crystal  space group  case  theory  remark  result
AlScO3  #156  -  MACE-MPA-0 (machine-learned potential)  -  lowest zone-center optical phonon frequency (negative if imaginary) 126.8 cm⁻¹
Sr2ZrPbO6  #123  lattice fixed to that of Ba2ZrPbO6  LDA  -  lowest zone-center optical phonon frequency (negative if imaginary) -189.7 cm⁻¹
GaAlNAs  #156  -  LDA  doubtful: differences from other cells or methods may come from unequal k-meshes, smearings or other settings  lowest zone-center optical phonon frequency (negative if imaginary) 91.52 cm⁻¹
CoZn  #187  (0001) plane strained biaxially by +2.25%  revPBE  -  lowest zone-center optical phonon frequency (negative if imaginary) 134.4 cm⁻¹
HfH2  #225  lattice fixed to that of TiH2  PET-OMat-S (machine-learned potential)  -  lowest zone-center optical phonon frequency (negative if imaginary) 1365 cm⁻¹
Pb2CuO3  #71  -  MACE-MPA-0 (machine-learned potential)  -  lowest zone-center optical phonon frequency (negative if imaginary) -125.5 cm⁻¹
ZrTe  #187  (0001) plane strained biaxially by +1.5%  MACE-MPA-0 (machine-learned potential)  -  lowest zone-center optical phonon frequency (negative if imaginary) 169.2 cm⁻¹
ordered Sc0.5Al0.5N  #166  -  SevenNet-0+D3(BJ) (machine-learned potential)  -  lowest zone-center optical phonon frequency (negative if imaginary) 199.9 cm⁻¹
TiSi  #65  (001) plane strained biaxially by +2.25%  RPBE  -  lowest zone-center optical phonon frequency (negative if imaginary) 120.8 cm⁻¹
InGaAlSb3  #156  -  PET-MAD-S 1.6 (machine-learned potential)  -  lowest zone-center optical phonon frequency (negative if imaginary) 35.85 cm⁻¹
TiGeSi2O8  Immm  -  MACE-MPA-0 (machine-learned potential)  -  lowest zone-center optical phonon frequency (negative if imaginary) 150.8 cm⁻¹
Cu2Ni3SbO8  #166  -  CHGNet 0.3.0 (machine-learned potential)  -  lowest zone-center optical phonon frequency (negative if imaginary) 74.28 cm⁻¹
Co2PtNi5  #123  -  PET-OMat-S (machine-learned potential)  -  lowest zone-center optical phonon frequency (negative if imaginary) 118.0 cm⁻¹
HfSnGe2O8  #35  (001) plane strained biaxially by +1.5%  PBEsol  -  lowest zone-center optical phonon frequency (negative if imaginary) 101.5 cm⁻¹; direction-averaged optical dielectric constant 4.660; long-wavelength index of refraction (isotropic average) 2.159
TiHfCO  #160  -  PBEsol  -  lowest zone-center optical phonon frequency (negative if imaginary) 198.8 cm⁻¹
Ti3Mo3C2P4  #164  -  PET-OMAD-S (machine-learned potential)  -  lowest zone-center optical phonon frequency (negative if imaginary) 83.04 cm⁻¹
TaNbAs2  Imm2  -1% biaxial strain in the (001) plane  PET-OMat-S (machine-learned potential)  -  lowest zone-center optical phonon frequency (negative if imaginary) 131.6 cm⁻¹
cubic CsPbF3  #221  ε_biax = +2% in the (001) plane, all other strains zero  LDA  -  lowest zone-center optical phonon frequency (negative if imaginary) -69.63 cm⁻¹
GaAlO3  #155  -  PBEsol  -  lowest zone-center optical phonon frequency (negative if imaginary) 189.9 cm⁻¹; direction-averaged optical dielectric constant 3.773; long-wavelength index of refraction (isotropic average) 1.942; birefringence (ne − no) -0.026
TaMoC2  #123  -  PET-MAD-S 1.6 (machine-learned potential)  -  lowest zone-center optical phonon frequency (negative if imaginary) -133.5 cm⁻¹
MoS2  -  sheet, +0.5% uniaxial strain along a shortest lattice vector  non-SCC DFTB+LJ (tight binding)  -  lowest zone-center optical phonon frequency (negative if imaginary) 479.5 cm⁻¹
Ge3Sn  P-6m2  -  PBE  -  lowest zone-center optical phonon frequency (negative if imaginary) 35.39 cm⁻¹
CoPtGeSi  #31  -  SevenNet-0 (machine-learned potential)  -  lowest zone-center optical phonon frequency (negative if imaginary) 55.78 cm⁻¹
Sn2HfZrO6  #123  -  MACE-MPA-0 (machine-learned potential)  -  lowest zone-center optical phonon frequency (negative if imaginary) -175.1 cm⁻¹
PtInSn  #216  -  PET-MAD-S 1.6 (machine-learned potential)  -  lowest zone-center optical phonon frequency (negative if imaginary) 129.3 cm⁻¹
TiW  #65  shear strain of +2.4% between the [010] and [100] directions  EAM (force field)  -  lowest zone-center optical phonon frequency (negative if imaginary) 99.34 cm⁻¹
CdZnSeTe  R3m  -1.2% biaxial strain in the (10-10) plane  MACE-MPA-0 (machine-learned potential)  -  lowest zone-center optical phonon frequency (negative if imaginary) 33.29 cm⁻¹
Al2NP  #156  -  r2SCAN  -  lowest zone-center optical phonon frequency (negative if imaginary) 158.4 cm⁻¹
marcasite-type FeSe2  #58  +1.5% [001] uniaxial strain  MACE-MPA-0 (machine-learned potential)  -  lowest zone-center optical phonon frequency (negative if imaginary) 113.5 cm⁻¹
Cs2TiCl6  Fm-3m  at 4.5 GPa  PBEsol  -  lowest zone-center optical phonon frequency (negative if imaginary) 71.45 cm⁻¹
GaBP2  #156  ε_biax = +2% in the (0001) plane, all other strains zero  LDA  -  lowest zone-center optical phonon frequency (negative if imaginary) 121.6 cm⁻¹
Cs2Pt3S2Se2  #42  +1.5% [100] uniaxial strain  PBEsol  -  lowest zone-center optical phonon frequency (negative if imaginary) 45.61 cm⁻¹